First-principles data

DFT-LDA predicts that wurtzite AlN with Sr on 25% of the cation sites and Sn on 25% of the cation sites (stress-free, one quasi-random Al24Sr12Sn12N48 cell) (remark: not checked against measurements) has a lattice constant a of 3.405 Å and a lattice constant c of 5.348 Å. DFT-LDA predicts that layered hexagonal (held flat) GaN with Be on 12.5% of the cation sites and Ti on 12.5% of the cation sites (stress-free, one quasi-random Ga36Be6Ti6N48 cell) (remark: not checked against measurements) has a lattice constant a of 3.241 Å and a lattice constant c of 4.622 Å. r2SCAN+rVV10 gives anatase-type TiO$_2$ with Ti-site co-doping by 1 La and 1 P per 16 formula units (minimum-energy configuration among those examined, symmetry P1, at zero applied stress, ideal anatase axes ordered a ≤ b) (remark: not checked against measurements) a lattice constant a of 3.738 Å, a lattice constant b of 3.868 Å, a lattice constant c of 9.800 Å, a volume per formula unit of 35.43 Å³ and a largest deviation of a cell angle from 90° of 0.3 degrees. GGA-PBEsol gives ZrO$_2$:(Al,Cl) in the polar Pca2₁ phase, 3.12% cation-site Al and 1.56% anion-site Cl (unstressed, disorder represented by a single Zr$_{31}$AlO$_{63}$Cl quasirandom cell) (remark: not checked against measurements) a lattice constant a of 5.280 Å, a lattice constant b of 5.053 Å and a lattice constant c of 5.078 Å. RPBE gives BeSe (F-43m) a lattice constant a of 5.227 Å. Experimentally, BeSe (F-43m) has a = 5.139 Å (sphalerite, 298 K). r2SCAN+rVV10 predicts that Pb/F co-substituted anatase TiO$_2$ with 1 Pb on the Ti sublattice and 2 F on the O sublattice per 16 f.u. (most stable ordering identified (P$\bar{4}$m2), optimized at zero stress, undistorted anatase axes labeled so that a ≤ b) (remark: not checked against measurements) has a lattice constant a of 3.778 Å, a lattice constant b of 3.778 Å, a lattice constant c of 10.045 Å and a volume per formula unit of 35.85 Å³. r2SCAN+rVV10 gives perovskite CaTiO3 with 2 Na for Ca and 2 Ta for Ti in 8 formula units (one quasi-random cell, stress-free, space group P1, pseudocubic axes a ≤ b ≤ c) (remark: not checked against measurements) a lattice constant a of 3.824 Å, a lattice constant b of 3.825 Å, a lattice constant c of 3.841 Å and a volume per formula unit of 56.17 Å³. r²SCAN gives beryllium and germanium co-doped zinc blende AlN, 8.33 at.% Be and 8.33 at.% Ge on the cation sublattice (unstressed, disorder represented by a single Al$_{40}$Be$_4$Ge$_4$N$_{48}$ quasirandom cell) (remark: not checked against measurements) a lattice constant a of 4.347 Å. DFT-LDA gives rock-salt MgO with 2 Zn for Mg in 16 formula units (one quasi-random cell, stress-free, space group Fmmm, pseudocubic axes a ≤ b ≤ c) (remark: not checked against measurements) a lattice constant a of 4.169 Å, a lattice constant b of 4.169 Å, a lattice constant c of 4.169 Å and a volume per formula unit of 18.11 Å³. r2SCAN+rVV10 gives Mg/Si co-substituted GaN in the layered hexagonal phase, kept flat, with cation-site fractions of 16.7% and 16.7%, respectively (epitaxially strained to the (0001) plane of the wurtzite phase at 0% biaxial strain, single Ga$_{32}$Mg$_8$Si$_8$N$_{48}$ SQS) (remark: not checked against measurements) a lattice constant a of 3.165 Å and a lattice constant c of 4.919 Å. r2SCAN+rVV10 predicts that (Zn, Ge)-codoped GaN in the rocksalt structure (4.17% and 4.17% of cation sites, respectively) (unstressed, disorder represented by a single Ga$_{44}$Zn$_2$Ge$_2$N$_{48}$ quasirandom cell) (remark: not checked against measurements) has a lattice constant a of 4.213 Å. r²SCAN predicts that lithium and gallium co-doped zinc blende ZnO, 16.7 at.% Li and 16.7 at.% Ga on the cation sublattice (unstressed, disorder represented by a single Zn$_{32}$Li$_8$Ga$_8$O$_{48}$ quasirandom cell) (remark: not checked against measurements) has a lattice constant a of 4.513 Å.